Computed values

AuSn2 (R-3m, no. 166), shear strain of +1.5% between the [11-20] and [0001] directions / optB88-vdW (remark: without LO-TO splitting) / highest-frequency Γ mode without LO–TO splitting 97 cm^-1
Sr2Au2SSeF2 (P4mm) / SevenNet-l3i5 (machine-learned potential) (remark: without LO-TO splitting) / highest-frequency Γ mode without LO–TO splitting 282 cm^-1
YAsO3 (R3m) / r2SCAN (remark: without LO-TO splitting) / highest-frequency Γ mode without LO–TO splitting 747 cm^-1
Rb4Na2PAs (P-6m2) / r2SCAN (remark: without LO-TO splitting) / highest-frequency Γ mode without LO–TO splitting 164 cm^-1
CuAuSn (I4/mmm, no. 139), (001) in-plane biaxial strain of +1.5%, no out-of-plane cell relaxation / r2SCAN (remark: without LO-TO splitting) / highest-frequency Γ mode without LO–TO splitting 164 cm^-1
IrPtCuAl (Pmmm, no. 47) / HSE06 (remark: without LO-TO splitting) / highest-frequency Γ mode without LO–TO splitting 291 cm^-1
Hg5ZnSe2Te4 (P3m1, no. 156), with the lattice vectors of Cd5ZnSe2Te4 / PBEsol (remark: without LO-TO splitting) / highest-frequency Γ mode without LO–TO splitting 186 cm^-1
monoclinic dicopper tin trisulfide, under 6 GPa / PBEsol (remark: without LO-TO splitting) / highest-frequency Γ mode without LO–TO splitting 379 cm^-1
Mg6TiO8 (Fm-3m, no. 225), under uniaxial strain of -0.75% in the [001] direction / rigid-ion Morse (force field) (remark: without LO-TO splitting) / highest-frequency Γ mode without LO–TO splitting 782 cm^-1
NaHS (P21/m) / PBEsol (remark: without LO-TO splitting) / highest-frequency Γ mode without LO–TO splitting 2502 cm^-1
CaAuBi (P63mc, no. 186) / PBEsol (remark: without LO-TO splitting) / highest-frequency Γ mode without LO–TO splitting 197 cm^-1
SrZrCo2 (P4/mmm) / HSE06 (remark: doubtful; without LO-TO splitting) / highest-frequency Γ mode without LO–TO splitting 190 cm^-1
molybdenum dinitride (P-6m2, no. 187), under 2.5 GPa / PBEsol (remark: without LO-TO splitting) / highest-frequency Γ mode without LO–TO splitting 1115 cm^-1
AuInSb (R-3m, no. 166) / MACE-MPA-0 (machine-learned potential) (remark: without LO-TO splitting) / highest-frequency Γ mode without LO–TO splitting 118 cm^-1
FeB-type TiSi (Pnma) / PBEsol (remark: without LO-TO splitting) / highest-frequency Γ mode without LO–TO splitting 465 cm^-1
γ-CsPbI3 (Pnma), +1% biaxial strain in the (001) plane / HSE06 (remark: without LO-TO splitting) / highest-frequency Γ mode without LO–TO splitting 114 cm^-1